Q: What does LDA give for Sn substituting for In (site 1 of 3) in In3GaO6 in R3 (1 in 12)?
A: The calculated widest gap near the Fermi level is 1.038 eV and the calculated gap between filled and empty levels is 0.000 eV.

Task: estimate the HSE06@PBE result for a C-for-N substitution (site 2 of 2) in β-Si₃N₄ (1 of 16 replaced).
Answer: calculated widest gap near the Fermi level 3.187 eV, calculated gap between filled and empty levels 1.926 eV, net spin moment of the cell 1 μB and largest spin moment on one atom 0.226 μB
Experiment gives undoped Si3N4 (amorphous) a band gap of 5.0 eV (approximate value).